First-principles data

According to DFT (r2SCAN), TmPdZn in P$\bar{6}$2m, #189 has a zinc electric field gradient (V$_{zz}$) of -1.01 ×10²¹ V/m², an electric field gradient asymmetry η at the zinc nucleus of 0.96, a magnitude of the Zn quadrupole coupling constant of 2.97 MHz and a highest Zn NQR frequency of 0.790 MHz.
According to r2SCAN+U, Sr$_3$Mn$_2$TaO$_9$ in P$\bar{3}$m1, #164 has a manganese electric field gradient (V$_{zz}$) of -3.18 ×10²¹ V/m², an electric field gradient asymmetry η at the manganese nucleus of 0.02, a magnitude of the Mn quadrupole coupling constant of 25.3 MHz, a highest Mn NQR frequency of 7.60 MHz, a tantalum electric field gradient (V$_{zz}$) of -10.9 ×10²¹ V/m² and an electric field gradient asymmetry η at the tantalum nucleus of 0.21.
At the DFT (r2SCAN) level, Ti$_2$NiIr in Fmmm, #69 shows a nickel electric field gradient (V$_{zz}$) of -2.60 ×10²¹ V/m², an electric field gradient asymmetry η at the nickel nucleus of 0.24, a magnitude of the Ni quadrupole coupling constant of 10.2 MHz and a highest Ni NQR frequency of 5.14 MHz.
At the DFT (r2SCAN) level, AgSb(PO4)2 in P-3 shows a silver electric field gradient (V$_{zz}$) of 6.86 ×10²¹ V/m², an electric field gradient asymmetry η at the silver nucleus of 0.00, an antimony electric field gradient (V$_{zz}$) of -1.99 ×10²¹ V/m², an electric field gradient asymmetry η at the antimony nucleus of 0.00, a magnitude of the Sb quadrupole coupling constant of 26.2 MHz and a highest Sb NQR frequency of 7.85 MHz.
At the DFT (r2SCAN) level, Mg4MnTa3N8 in R-3m shows a manganese electric field gradient (V$_{zz}$) of 1.66 ×10²¹ V/m², an electric field gradient asymmetry η at the manganese nucleus of 0.00, a magnitude of the Mn quadrupole coupling constant of 13.2 MHz, a highest Mn NQR frequency of 3.97 MHz, a tantalum electric field gradient (V$_{zz}$) of 9.11 ×10²¹ V/m² and an electric field gradient asymmetry η at the tantalum nucleus of 0.41.
At the DFT (r2SCAN) level, BeInF$_5$ in C2/c, #15 shows a beryllium electric field gradient (V$_{zz}$) of -0.066 ×10²¹ V/m², an electric field gradient asymmetry η at the beryllium nucleus of 0.60, a magnitude of the Be quadrupole coupling constant of 0.084 MHz, a highest Be NQR frequency of 0.044 MHz, an indium electric field gradient (V$_{zz}$) of 2.60 ×10²¹ V/m² and an electric field gradient asymmetry η at the indium nucleus of 0.65.
At the DFT (r2SCAN) level, Ca$_4$IrSn in C2/c, #15 shows a tin electric field gradient (V$_{zz}$) of 15.6 ×10²¹ V/m² and an electric field gradient asymmetry η at the tin nucleus of 0.04.
At the DFT (r2SCAN) level, Y$_3$Pd$_3$Al$_2$ in P6$_3$/mcm, #193 shows an aluminum electric field gradient (V$_{zz}$) of 0.58 ×10²¹ V/m², an electric field gradient asymmetry η at the aluminum nucleus of 0.00, a magnitude of the Al quadrupole coupling constant of 2.06 MHz and a highest Al NQR frequency of 0.618 MHz.